First-principles data

Within r2SCAN+rVV10, Fr₂SiSe₄ (C2/m) is found to have a mean Bader effective charge QB of Fr of 0.81 e, a mean Bader effective charge QB of Si of 2.25 e and a mean Bader effective charge QB of Se of -0.97 e.

Ca₃La₂PuN₆ (calcium lanthanum plutonium nitride) (C2/m) was studied in DFT-r2SCAN, where its mean Bader effective charge QB of Ca equals 1.46 e, its mean Bader effective charge QB of La equals 1.81 e, its mean Bader effective charge QB of Pu equals 2.14 e and its mean Bader effective charge QB of N equals -1.69 e.

Within r2SCAN+rVV10, Fr₂LiLuI₆ (francium lithium lutetium iodide) (Fm-3m) is found to have a mean Bader effective charge QB of Fr of 0.85 e, a mean Bader effective charge QB of Li of 0.91 e, a mean Bader effective charge QB of Lu of 1.93 e and a mean Bader effective charge QB of I of -0.76 e.

Within DFT-r2SCAN, intermetallic Nb₂CoAl₃ (P6₃/mmc) is found to have a mean Bader effective charge QB of Nb of 0.46 e, a mean Bader effective charge QB of Co of -2.86 e and a mean Bader effective charge QB of Al of 0.65 e.

Within DFT-r2SCAN, intermetallic Hf₃ZrCo (Cmmm) is found to have a mean Bader effective charge QB of Hf of 0.49 e, a mean Bader effective charge QB of Zr of 0.62 e and a mean Bader effective charge QB of Co of -2.09 e.

Within r2SCAN+rVV10, C₁₇H₁₅ClN₂O₅ (P-1) is found to have a mean Bader effective charge QB of C of 0.27 e, a mean Bader effective charge QB of H of 0.07 e, a mean Bader effective charge QB of O of -0.90 e, a mean Bader effective charge QB of N of -0.43 e and a mean Bader effective charge QB of Cl of -0.27 e.

Within r2SCAN+rVV10, PdSnI4 (C2/c) is found to have a mean Bader effective charge QB of Pd of 0.16 e, a mean Bader effective charge QB of Sn of 0.97 e and a mean Bader effective charge QB of I of -0.28 e.

Within DFT-r2SCAN, intermetallic ZrMn₆Ga₂Sn₄ (P6/mmm) is found to have a mean Bader effective charge QB of Zr of 1.33 e, a mean Bader effective charge QB of Mn of 0.30 e, a mean Bader effective charge QB of Ga of -0.25 e and a mean Bader effective charge QB of Sn of -0.66 e.